First-principles data

r2SCAN+rVV10 predicts that Fm-3m RbH(100) deposited on Pna21 CdP2(100) has a work of separation of 0.60 J/m², a shortest distance across of 1.83 Å and an interface dipole of -2.28 eV.